DFT results

[r²SCAN + T-matrix and Boltzmann transport] ZnInGaO4 [R3m], substitutional La impurity at the In site (La_In), BTE-RTA at 300 K, ordered configuration, neutral defect density 1 × 10^20 cm^-3 (remark: this method missed its lab check; the real, disordered material conducts heat much less well): frequency below which phonons carry 50% of the heat = 1.7 THz, phonon MFP at 50% thermal conductivity accumulation = 210 nm